DFT results

Task: estimate the DD-RSH-CAM result for Zr on Zn's site in ZnTe (space group F-43m).
Answer: minimum Zr–Te interatomic distance in charge state +2 2.74 angstrom, displacement of Zr from the lattice site in charge state +2 0.14 angstrom, minimum Zr–Te interatomic distance in charge state +1 2.78 angstrom, displacement of Zr from the lattice site in charge state +1 0.12 angstrom, minimum Zr–Te interatomic distance in charge state 0 2.89 angstrom and displacement of Zr from the lattice site in charge state 0 2.42 angstrom